[TiO(C<sub>2</sub>H<sub>3</sub>O<sub>2</sub>)<sub>2</sub>(OH)<sub>2</sub>]2− in water (octahedral, singlet, ligand bound by 3 carboxyl O; ligand, in any protonation state: acetate) was studied in B3LYP-D4/C-PCM with 12 explicit outer waters, where its average bond distance between Ti and the carboxyl O of the ligand equals 2.237 Å, its mean Ti=O distance equals 1.696 Å, its average Ti–O(hydroxide) bond length equals 1.901 Å, its number of solute–H···OH₂ hydrogen bonds to the outer waters equals 1 and its number of solute–outer water hydrogen bonds with the solute as acceptor equals 8.